Formula, Space group, Theory, Theoretical density [g cm⁻³], Formation energy with respect to competing phases [meV per atom], Cohesion energy [eV per atom]
NaSr2(SO4)2(OH), P3_121, r2SCAN, 3.48, 47, 4.76